DFT results

formula & case & functional & remark & barrier height from the adsorbed reactant to the transition state [eV] & reverse activation barrier from the separately adsorbed products [eV] \\
\hline
HCOOH* dissociation to COOH* and H* on the PhEt-covered Mo(321) surface (1.2 PhEt/nm²) & 1.67 nm² cell, PhEt: ethylbenzene & r2SCAN+rVV10//rev-vdW-DF2 & the same calculation in rev-vdW-DF2 missed its lab check on clean surfaces' barriers & 0.39 & 1.08 \\